First-principles data

Compound  Case  Method  Cubic anharmonic force as a percentage of the harmonic force at classical thermal displacements  Γ_4ph as a percentage of Γ_total for heat-carrying phonons  100 × κC/(κP + κC)
YAM (Al2O9Y4)  calculated at 300 K  r2SCAN  14  20  34